Computed values

quaternary Heusler TiFeCoSb was studied in DFT (r2SCAN), where its heat of formation equals -0.2 eV atom⁻¹.
BaHgGeS4 (Ama2) was studied in DFT-PBE, where its ρ equals 4.60 g/cc, its ΔE vs. competing phases equals -17 meV/atom and its E_coh equals 3.46 eV atom⁻¹.
hexagonal GdPt3B2 (P6/mmm) was studied in DFT (r2SCAN), where its heat of formation equals -0.6 eV atom⁻¹.
Within r²SCAN+rVV10, tetragonal Fr2TaOF5 (I4mm) is found to have a volume of 22 Å³ per atom.
orthorhombic Si2O3(OH)2·2H2O (Fdd2) was studied in r²SCAN+rVV10, where its computed Eg (direct) equals 6.03 eV.
brownmillerite Ca2CoAlO5 was studied in r²SCAN+U, where its ρ equals 3.90 g/cc, its ΔE vs. competing phases equals 41 meV/atom and its D(EF) equals 0.08 per eV per atom.
Within a fit to the RPA's screening (on r²SCAN's bands), orthorhombic KSr2ScSe4 (Cmmm) is found to have an inverse range of the dielectric screening of 1.20 Å⁻¹.
tetragonal SrCaBrClF2 (P4mm) was studied in r²SCAN+rVV10, where its ρ equals 4.05 g/cc, its ΔE vs. competing phases equals 28 meV/atom and its E_coh equals 4.94 eV atom⁻¹.